{"compound": "Eu3Pt4Sc", "space_group": "P4/mmm, tetragonal", "method": "HSE03", "total magnetic moment per atom [μB/atom]": 2.65}
{"compound": "hexagonal SnTi3", "method": "PET-OMAD-S (machine-learned potential)", "volume per atom [A^3/atom]": 17.3}
{"compound": "Bi2In7", "space_group": "P-31m, trigonal", "method": "r²SCAN", "computed band-gap energy [eV]": 0.00}
{"compound": "B1 HfN", "system": "+1.2% uniaxial strain along [111]", "method": "MACE-MPA-0 (machine-learned potential)", "strain energy [meV/atom]": 1.426, "σ_uniaxial (tensile > 0) [GPa]": 3.211}
{"compound": "Al4Pt2V", "space_group": "R-3m, rhombohedral", "system": "+2% uniaxial strain along [1-100]", "method": "GGA-PBEsol", "remark": "not the ground state; doubtful: the result may have an error that comes from the set-up or the analysis", "highest spin moment of any atom [μB]": 1.991}
{"compound": "BiCuO2", "space_group": "Pma2, orthorhombic", "method": "SevenNet-0 (machine-learned potential)", "volume per atom [A^3/atom]": 16.9}
{"compound": "CaRuC", "space_group": "P4/nmm", "system": "at 1.5 GPa", "method": "PBEsol+DMFT", "long-time d-shell moment in the paramagnet (maximum over sites) [μB]": 0.070, "highest instantaneous on-site magnetic moment of the d electrons [μB]": 1.484, "quasiparticle mass renormalisation": 1.048}
{"compound": "trigonal BaSi2", "system": "-1.6% uniaxial strain along [11-20]", "experimental value": "unstrained BaSi2 (orthorhombic): band gap = 1.3 eV (polycrystal, resistivity vs temperature)", "method": "r²SCAN", "computed band-gap energy [eV]": 0.00}
{"compound": "CrNi9Rh2", "space_group": "P4/mmm, tetragonal", "method": "DFT-LDA", "remark": "doubtful; without LO-TO splitting", "highest optical phonon frequency at Γ [cm-1]": 296}
{"compound": "semseyite (Pb9S21Sb8)", "system": "+1.12% shear strain between [100] and [010]", "experimental value": "unstrained Pb9S21Sb8 (semseyite, C2/c): band gap = 1.5 eV", "method": "DD-RSH-CAM", "computed band-gap energy [eV]": 2.21}
{"compound": "Ir2Mo", "space_group": "P6/mmm, hexagonal", "system": "on the lattice of MoNi2", "method": "GGA-PBEsol", "computed band-gap energy [eV]": 0.00}
{"compound": "AuC2Pd5", "space_group": "C2, monoclinic", "method": "HSE", "computed band-gap energy [eV]": 0.00}
{"compound": "HgZn3S2Se2", "space_group": "R3m", "system": "+1% biaxial strain in the (0001) plane", "method": "MACE-MPA-0 (machine-learned potential)", "strain energy [meV/atom]": 1.418, "mean in-plane stress (negative in compression) [GPa]": 0.956}
{"compound": "Cu3MgS3Te", "space_group": "P3m1, trigonal", "method": "PET-OMat-S (machine-learned potential)", "volume per atom [A^3/atom]": 20.8}
{"compound": "Mo2SSe7W2", "space_group": "P3m1, trigonal", "system": "+1.5% biaxial strain in the (0001) plane, other dimensions held", "method": "r2SCAN+rVV10", "hole conductivity effective mass (directional harmonic mean) [m_e]": 1.045, "strain energy [meV/atom]": 6.454, "mean in-plane stress (negative in compression) [GPa]": 3.442}
{"compound": "AuBiSn", "space_group": "R-3m, rhombohedral", "method": "rVV10", "E_form [eV per atom]": 0.02}
{"compound": "CdSSeZn", "space_group": "P63mc, hexagonal", "system": "-2% biaxial strain in the (10-10) plane", "method": "Stillinger-Weber (force field)", "volume per atom [A^3/atom]": 23.2}
{"compound": "CdSe5Sn4", "space_group": "R-3m, rhombohedral", "method": "PET-OMat-S (machine-learned potential)", "E_form [eV per atom]": -0.45}
{"compound": "C2CaCoOs", "space_group": "I-4m2, tetragonal", "method": "r²SCAN", "mean density of states in a window of roughly ±0.2 eV centred on EF [states/eV per atom]": 0.429, "modulus of rigidity (Hill average) [GPa]": 44.09, "modulus of elasticity (Hill average) [GPa]": 119.0, "single-crystal elastic constant C11 [GPa]": 274.0, "single-crystal elastic constant C12 [GPa]": 142.8, "single-crystal elastic constant C13 [GPa]": 58.28}
{"compound": "SSb4SeTe4", "system": "2D sheet", "method": "HSE06@PBE", "computed smallest valence-to-conduction band gap at the same k-point [eV]": 1.232}
{"compound": "Hg2MgMn2Te5", "space_group": "Cm, monoclinic", "method": "PBEsol+DMFT", "long-time d-shell moment in the paramagnet (maximum over sites) [μB]": 4.813, "highest instantaneous on-site magnetic moment of the d electrons [μB]": 4.833}
{"compound": "BeSeTeZn", "space_group": "Pmm2, orthorhombic", "system": "-1% biaxial strain in the (010) plane", "method": "MACE-MPA-0 (machine-learned potential)", "volume per atom [A^3/atom]": 22.9}
{"compound": "AlNa2NiO4", "space_group": "P2/m, monoclinic", "system": "at 4 GPa", "method": "r²SCAN", "remark": "not the ground state", "computed band-gap energy [eV]": 0.00}
{"compound": "AtBaLiO6Sr", "space_group": "F-43m, cubic", "method": "GGA-PBEsol", "remark": "doubtful", "ε(0)": 27.4}
{"compound": "InO3P", "space_group": "Pnma, orthorhombic", "method": "r²SCAN", "E_form [eV per atom]": -1.82}
{"compound": "Ge4O7S", "space_group": "R3, rhombohedral", "method": "HSE", "remark": "doubtful: it includes the strain energy of another functional's geometry", "E_form [eV per atom]": -1.09}
{"compound": "MgHgTe2", "space_group": "Pmn21", "method": "TPSSh", "computed smallest valence-to-conduction band gap at the same k-point [eV]": 1.289}
{"compound": "Bi4CoP4Rh3", "space_group": "P1, triclinic", "system": "-3% biaxial strain in the (100) plane, other dimensions held", "method": "GGA-PBEsol", "computed band-gap energy [eV]": 0.00}
{"compound": "Pt9AuSn2", "space_group": "P4/mmm", "system": "+3% biaxial strain in the (001) plane", "method": "v2-sregTM", "mean density of states in a window of roughly ±0.4 eV centred on EF [states/eV per atom]": 0.816}
{"compound": "AsNi5Zr", "space_group": "P4/mmm, tetragonal", "method": "SevenNet-0 (machine-learned potential)", "single-crystal elastic constant C44 [GPa]": 59.84, "ν_VRH": 0.382, "polycrystalline P-wave velocity [km/s]": 5.369, "polycrystalline shear wave velocity [km/s]": 2.350, "Debye temperature (elastic) [K]": 333.0}
{"compound": "ScOI", "space_group": "C2/m", "system": "-3% biaxial strain in the (100) plane, other dimensions held", "method": "r2SCAN+D3(BJ)", "hole conductivity effective mass (directional harmonic mean) [m_e]": 0.650, "mean in-plane stress (negative in compression) [GPa]": -5.703}
{"compound": "C4Nb6TaV", "space_group": "P3m1, trigonal", "method": "PET-OMAD-S (machine-learned potential)", "single-crystal elastic constant C44 [GPa]": 33.07, "ν_VRH": 0.356, "polycrystalline P-wave velocity [km/s]": 5.674, "polycrystalline shear wave velocity [km/s]": 2.684, "Debye temperature (elastic) [K]": 378.5}